Computed values

CH$_3$CH$_2$OH* → CH$_2$CH$_2$OH* + H* on Ru(0001) precovered with 11.8 F/nm², 1.02 nm² cell by harmonic transition-state theory on optB88-vdW//rev-vdW-DF2 (remark: the same calculation in rev-vdW-DF2 missed its lab check on clean surfaces' barriers; the barrier may be too high, as the path starts above the reactants' lowest state) → log10 of the forward rate constant in s⁻¹ (200 °C) -6.6, log10 of the forward rate constant in s⁻¹ (300 °C) -3.4, log10 of the forward rate constant in s⁻¹ (400 °C) -1.2, log10 of the backward rate constant in s⁻¹ (300 °C, per site at unit coverages) 11.1
surface reaction CH$_2$CHCH(ads) + O(ads) → CH$_2$CCH(ads) + OH(ads) on Rh(100) by harmonic transition-state theory on r2SCAN+rVV10//rev-vdW-DF2 (remark: the same calculation in rev-vdW-DF2 missed its lab check on barriers) → log10 of the forward rate constant in s⁻¹ (200 °C, per site at unit coverages) -0.5, log10 of the forward rate constant in s⁻¹ (300 °C, per site at unit coverages) 1.8, log10 of the forward rate constant in s⁻¹ (400 °C, per site at unit coverages) 3.4, log10 of the backward rate constant in s⁻¹ (300 °C, per site at unit coverages) -0.9
reaction Ir(EtCp)(chd)* → Ir(cyclo[CH2CHCHCHCHCH])(EtCp)* + H* on Ir(111) precovered with 3.7 NH per nm², 1.61 nm² cell, chd: 1,3-cyclohexadiene by harmonic transition-state theory on rev-vdW-DF2 (remark: this method missed its lab check on clean surfaces' barriers; the layer has a lower arrangement that the search missed; the search may have missed a lower arrangement of the layer; may be too fast, as any rise to the separated fragments isn't counted) → log10 of the forward rate constant in s⁻¹ (200 °C) 3.9, log10 of the forward rate constant in s⁻¹ (300 °C) 5.5, log10 of the forward rate constant in s⁻¹ (400 °C) 6.6
the reaction Ti(CH3)Cl3* + AlCl3* → Ti(CH3)Cl2* + AlCl4* on Al-terminated Al3Ti(110) by harmonic transition-state theory on optB88-vdW//rev-vdW-DF2 (remark: the same calculation in rev-vdW-DF2 missed its lab check on barriers; further bonds break past the saddle) → log10 of the forward rate constant in s⁻¹ (200 °C, per site at unit coverages) 3.9, log10 of the forward rate constant in s⁻¹ (300 °C, per site at unit coverages) 5.4, log10 of the forward rate constant in s⁻¹ (400 °C, per site at unit coverages) 6.5, log10 of the backward rate constant in s⁻¹ (300 °C, per site at unit coverages) 11.5
BH$_3$* → BH$_2$* + H* on Mo(110) precovered with 10.7 O/nm², 1.12 nm² cell by harmonic transition-state theory on optB88-vdW//rev-vdW-DF2 (remark: the same calculation in rev-vdW-DF2 missed its lab check on clean surfaces' barriers; the layer rearranges into a higher form than its reference, and a lower one may exist; the layer has a lower arrangement that the search missed) → log10 of the forward rate constant in s⁻¹ (200 °C) 11.7, log10 of the forward rate constant in s⁻¹ (300 °C) 12.0, log10 of the forward rate constant in s⁻¹ (400 °C) 12.2
the reaction ScBr2* → ScBr* + Br* on Sc/Si-terminated ScSi(010) (axes c < a < b) by harmonic transition-state theory on RPBE//rev-vdW-DF2 → log10 of the forward rate constant in s⁻¹ (200 °C) 0.3, log10 of the forward rate constant in s⁻¹ (300 °C) 2.5, log10 of the forward rate constant in s⁻¹ (400 °C) 4.0, log10 of the backward rate constant in s⁻¹ (300 °C, per site at unit coverages) 8.3
SiCl$_4$* → SiCl$_3$* + Cl* step on NiSi$_2$(111) with Si termination and 8.7 Cl per nm² preadsorbed, 1.15 nm² cell by harmonic transition-state theory on r2SCAN+rVV10//rev-vdW-DF2 (remark: the same calculation in rev-vdW-DF2 missed its lab check on clean surfaces' barriers; the surface itself rearranges; the barrier may be too high, as the path starts above the reactants' lowest state; the layer rearranges into a higher form than its reference, and a lower one may exist; the barrier may be too low, as DFT didn't follow the whole path; may be too fast, as any rise to the separated fragments isn't counted) → log10 of the forward rate constant in s⁻¹ (200 °C) -22.7, log10 of the forward rate constant in s⁻¹ (300 °C) -16.5, log10 of the forward rate constant in s⁻¹ (400 °C) -12.1
Mo(NH$_3$)(PF$_3$)$_3$* dissociation to Mo(NH$_2$)(PF$_3$)$_3$* and H* on the Mo/N termination of β-Mo$_2$N(001) by harmonic transition-state theory on RPBE//rev-vdW-DF2 (remark: only an estimate, as no saddle converged) → log10 of the forward rate constant in s⁻¹ (200 °C) 7.6, log10 of the forward rate constant in s⁻¹ (300 °C) 8.3, log10 of the forward rate constant in s⁻¹ (400 °C) 8.9, log10 of the backward rate constant in s⁻¹ (300 °C, per site at unit coverages) -2.1